DFT results

K₃Ba (space group Fm3̄m) by DFT (PBEsol) (remark: doubtful) → volume 67.9 Å³ per atom
zinc-blende InP (space group F4̄3m) by DFT (PBEsol) → Poisson's ratio (Hill average) 0.292, Vickers hardness (empirical estimate) 4.838 GPa, longitudinal speed of sound in a polycrystal 4.790 km/s, transverse speed of sound in a polycrystal 2.595 km/s, elastic Debye temperature 293.1 K [experiment: Poisson's ratio 0.36, Knoop hardness 535 kgf/mm² (sphalerite, H15 load), longitudinal speed of sound 5.16 km/s, transverse speed of sound 3.1 km/s, Debye temperature 321 K (zincblende, 0 K)]
KYSe2 (space group R-3m), on the lattice of KYS2 by DFT (PBEsol) → calculated smallest direct gap 2.284 eV
B2 CuSc (space group Pm-3m) by DFT (PBEsol) → resistivity at 300 K 21.6 μΩ cm